PBE+D3(BJ) predicts that a sheet of α-tin monoxide [P4/nmm, No. 129] (3-layer) has a cleavage energy of 0.58 J/m².

PBE+D3(BJ) predicts that a sheet of hexagonal tungsten disulfide [P63/mmc, No. 194] (number of layers: 1) has a cleavage energy of 0.55 J/m².

PBE+D3(BJ) gives a sheet of monoclinic NbWS4 [Pm, No. 6] (4-layer) (remark: doubtful) a cleavage energy of 0.67 J/m².

r2SCAN+rVV10 predicts that a sheet of orthorhombic titanium oxybromide [Pmmn, No. 59] (2-layer) (remark: doubtful) has a cleavage energy of 0.22 J/m².